First-principles data

| formula | symmetry | system | theory | remark | result |
|---|---|---|---|---|---|
| H3OF | Pnma | sheet, 2 layers | PBE+D3(BJ) | - | ionization potential 8.91 eV |
| TaSiC<sub>2</sub> | P3m1 | neutral silicon self-interstitial (Si<sub>i</sub>), supercell size: 36 atoms, reference: pure elements | GGA-PBE | doubtful: it includes the strain energy of another functional's geometry | energy of formation 0.88 eV |
| Nb<sub>4</sub>NiSn | P4/mcc | - | SevenNet-0 (machine-learned potential) | - | atomic volume 17.8 Å³ per atom |
| Cu2O | Pn-3m | (111) surface, 9.8 Å film | GGA-PBEsol | - | average nearest-neighbor distance 1.829 angstrom; geometric slab thickness excluding atomic radii 8.641 angstrom; min. internuclear distance 1.807 angstrom |
| PbSiGe<sub>2</sub> | P-4m2 | - | GGA-PBEsol | - | atomic volume 26.2 Å³ per atom |
| CaCdI<sub>4</sub> | P2/m | - | PBE+D3(BJ) | - | formation enthalpy -1.40 eV per atom |
| Cu<sub>2</sub>HgZn | Pmmm | (110) face, 8.6 Å slab | GGA-PBEsol | - | workfunction 4.62 eV |
| A15 trichromium silicide | - | gallium replacing silicon (Ga<sub>Si</sub>), 1 of 8 replaced | r2SCAN+rVV10 | - | energy of substitution 1.21 eV |